First-principles data

Formula  Case  Functional  Remark  Result
Al(CH₃)₂ClI adsorbed on the Al/Cu-terminated (101) surface of θ-CuAl₂  -  r2SCAN+rVV10//rev-vdW-DF2  the same calculation in rev-vdW-DF2 missed its lab check  formation energy with Al(s), CH₄(g), HCl(g), HI(g) and H₂(g) as reference species -2.55 eV
H_i near the nitrided SiO₂/4H-SiC(112̄0) interface  2.1 Å into the amorphous SiO2 from interface 1, bonded to 1 N at charge +1, bonded to 1 Si at charge -1, Fermi level at the VBM of 4H-SiC, against H2 molecules  r2SCAN meta-GGA  one site in one model; its rebonding leaves an atom further out short of a bond; not checked against measurements  E^f (q = 0) 1.96 eV
interstitial H near the interface of amorphous Al2O3 on SnO(001)  4.9 Å into the amorphous Al2O3 from interface 2, bonded to 1 O at charge +1, bonded to 2 Al at charge -1, Fermi level at the VBM of SnO, against H2 molecules  r2SCAN+rVV10  one site in one model; not checked against measurements  E^f (q = +1) 0.84 eV; E^f (q = 0) 2.14 eV
Al(CH₃)₃Cl/RuAl(110) with mixed Al/Ru termination  -  RPBE//rev-vdW-DF2  the same calculation in rev-vdW-DF2 missed its lab check; some starts fell apart, so it may be short-lived  formation energy relative to Al(s), CH₄(g), HCl(g) and H₂(g) 1.23 eV
an O vacancy holding one H in amorphous In-Ga-Mg oxide (In:Ga:Mg = 1:1:1)  mean over sites, Fermi level at the conduction band minimum, against ½O2 and ½H2  DD-PBE0  a learned potential made the glass; not checked against measurements  defect formation energy E^f[X^q] for q = +1 4.13 eV
interstitial carbon near the interface between amorphous Al₂O₃ and the underlying amorphous InGaZn₄O₇  5.7 Å into the amorphous InGaZn4O7 from interface 2, bonded to 3 O at charge +4, bonded to 1 In + 2 O at charge +2, Fermi level at the VBM of amorphous InGaZn4O7, against graphite  HSE06 hybrid DFT  one site in one model; includes a wider rearrangement of the stack; not converged with the cell's size; its depth differs with its charge; not checked against measurements  E^f (q = +3) -3.13 eV
further B atom added to Mo(110) with an existing B coverage of 24.0 atoms nm⁻²  1.75 nm² surface supercell  optB88-vdW//rev-vdW-DF2  the same calculation in rev-vdW-DF2 missed its lab check on clean surfaces; the search may have missed a lower arrangement of the layer  formation energy referenced to gas-phase BH₃ and H₂ -1.86 eV
interstitial titanium close to the interface of SiO₂ with the (001) face of silicon (model 2)  1.0 Å into the Si from interface 1, bonded to 3 O + 1 Si at charge +2, bonded to 3 O + 1 Si at charge -1, Fermi level at the VBM of Si, against hcp Ti  HISS  one site in one model; a hybrid's energy for a metal is a doubtful reference; not checked against measurements  E^f (q = +1) -1.59 eV; E^f (q = 0) -0.06 eV; E^f (q = -1) 0.51 eV
HCO adsorbed on Ru(0001) precovered with 5.9 O per nm²  1.02 nm² cell  optB88-vdW//rev-vdW-DF2  the same calculation in rev-vdW-DF2 missed its lab check on clean surfaces  ΔE_f (vs. CH₄(g), H₂O(g), H₂(g)) 1.16 eV
C on Si's site near the interface of pseudomorphic Si0.75Ge0.25 on Si(001)  2.0 Å into the Si from interface 1, at a site bonded to 4 Si, Fermi level at the VBM of Si0.75Ge0.25, against graphite and Si  r2SCAN meta-GGA  one site in one model; not checked against measurements  E^f (q = 0) 1.46 eV
interstitial Ga near the interface of amorphous SiO2 on amorphous InGaZnO4 (model 2)  0.5 Å into the amorphous InGaZnO4 from interface 2, bonded to 5 O at charge +3, bonded to 1 In + 3 O at charge +1, Fermi level at the VBM of amorphous InGaZnO4, against α-Ga  r2SCAN meta-GGA  one site in one model; includes a wider rearrangement of the stack; the defect moves or rebonds away from this site; not converged with the cell's size; not checked against measurements  E^f (q = +2) -2.76 eV
CH2OH adsorbed on Rh(211) precovered with 1.7 hfac per nm²  1.78 nm² cell, hfac: hexafluoroacetylacetonate  optB88-vdW//rev-vdW-DF2  the same calculation in rev-vdW-DF2 missed its lab check on clean surfaces; the layer has a lower arrangement that the search missed; the search may have missed a lower arrangement of the layer  ΔE_f (vs. CH₄(g), H₂O(g), H₂(g)) 0.35 eV
interstitial H in the near-interface region of the HfO₂/GaN(0001) system  2.4 Å into the GaN from interface 2, the N face, (000-1), of GaN against HfO2, bonded to 1 N at charge +1, bonded to 3 Ga at charge -1, Fermi level at the VBM of GaN, against H2 molecules  r2SCAN meta-GGA  one site in one model; its depth differs with its charge; not checked against measurements  E^f (q = +1) -2.04 eV
NH adsorbed on Al/Ni-terminated NiAl(110) precovered with 5.3 Al(CH3) per nm²  0.94 nm² cell  rev-vdW-DF2  this method missed its lab check on clean surfaces; an adsorbed state may be short-lived  formation energy referenced to gas-phase NH₃ and H₂ 0.01 eV; change in adsorbate binding energy from the clean surface (positive = weakened, negative = strengthened) 0.32 eV
V_Al near the Al₀.₂₅Ga₀.₇₅N/GaN(0001) interface, with the Al₀.₂₅Ga₀.₇₅N pseudomorphic  4.2 Å into the Al0.25Ga0.75N from interface 1, the Ga face, (0001), of GaN against Al0.25Ga0.75N, at a site bonded to 4 N, Fermi level at the VBM of GaN, against fcc Al  HISS  one site in one model; a hybrid's energy for a metal is a doubtful reference; not checked against measurements  E^f (q = 0) 10.08 eV; E^f (q = -1) 11.80 eV; E^f (q = -2) 14.05 eV; E^f (q = -3) 16.65 eV
CH₃CH₂CCHCCHCH/CoSi₂(110) with mixed Co/Si termination  -  optB88-vdW//rev-vdW-DF2  the same calculation in rev-vdW-DF2 missed its lab check  formation energy referenced to gas-phase CH₄ and H₂ 5.58 eV
interstitial H near the interface of amorphous ZrO2 on amorphous Al2O3  0.3 Å into the amorphous Al2O3 from interface 2, bonded to 1 O at charge +1, bonded to 2 Zr at charge -1, Fermi level at the VBM of amorphous ZrO2, against H2 molecules  r2SCAN meta-GGA  one site in one model; its depth differs with its charge; not checked against measurements  E^f (q = +1) -2.24 eV
nitrogen vacancy near the interface of silicon (111) with Si₃N₄  1.2 Å into a-Si₃N₄ from interface 1, 3 Si neighbors, E_F = E_VBM(Si), N₂ molecule reference  HISS  one site in one model; the defect moves or rebonds away from this site; not checked against measurements  E^f (q = +1) 2.55 eV
V_O near the a-Al₂O₃/1L-MoS₂ interface  5.3 Å inside amorphous Al₂O₃ from interface 2, site coordinated by 3 Al, Fermi level at the valence band maximum of single-layer MoS₂, relative to O₂ molecules  HSE06+D3(BJ)  one site in one model; a nearby site is lower; a lower state of another sort isn't counted; not converged with the cell's size; a lower structure may be missing; not checked against measurements  E^f (q = +2) 1.11 eV
N_O defect near the Al₂O₃-on-Al₀.₂₅Ga₀.₇₅N(0001) interface  2.8 Å into the amorphous Al2O3 from interface 1, the Ga face, (0001), of Al0.25Ga0.75N against Al2O3, at a site bonded to 4 Al, Fermi level at the VBM of Al0.25Ga0.75N, against N2 molecules and O2 molecules  HSE06 hybrid DFT  one site in one model; includes a wider rearrangement of the stack; its depth differs with its charge; not checked against measurements  E^f (q = +1) 3.38 eV
interstitial O in amorphous InGaZnO4 of low density (5.53 g/cm³)  at a site where it rests at charge 0 as a peroxide ion, with O bonded to Zn at 2.00 Å, Ga at 2.05 Å, In at 2.38 Å, and O bonded to Zn at 1.97 Å, Zn at 2.11 Å, Fermi level at the conduction band minimum, against ½O2  HSE06 hybrid DFT  a learned potential made the glass; not checked against measurements, and a related check on crystals missed; one site in one model; includes a lasting rearrangement of the glass  defect formation energy E^f[X^q] for q = -2 -1.27 eV
a-In-Ga-Zn-O (In:Ga:Zn = 2:1:3) containing an O_i defect  at a site where it rests at charge 0 as a peroxide ion, with O bonded to Zn at 1.98 Å, Zn at 2.06 Å, Zn at 2.07 Å, and O bonded to Zn at 1.92 Å, In at 2.20 Å, Fermi level at the conduction band minimum, against ½O2  DD-PBE0  a learned potential made the glass; not checked against measurements, and a related check on crystals missed; a single hole may be bound too weakly; one site in one model  defect formation energy E^f[X^q] for q = -1 -0.12 eV
In substituting for P near the interface between Al₂O₃ and In-terminated InP(001)  1.1 Å into the InP from interface 2, the lower cation-terminated (001) face of InP against Al2O3, at a site bonded to 4 In, Fermi level at the VBM of InP, against tetragonal In and black P  r2SCAN meta-GGA  one site in one model; includes a wider rearrangement of the stack; not checked against measurements  E^f (q = +4) 0.15 eV; E^f (q = +3) 0.36 eV; E^f (q = +2) 0.27 eV; E^f (q = +1) 0.98 eV; E^f (q = 0) 1.54 eV; E^f (q = -2) 3.91 eV
SiH2CH3 adsorbed on Ni-terminated δ-Ni2Si(100) (axes b < a < c) precovered with 22.9 Ni per nm²  1.05 nm² surface supercell  optB88-vdW//rev-vdW-DF2  the same calculation in rev-vdW-DF2 missed its lab check on clean surfaces  ΔE_f (vs. CH₄(g), SiH₄(g), H₂(g)) -2.01 eV; change in adsorbate binding energy from the clean surface (positive = weakened, negative = strengthened) -0.48 eV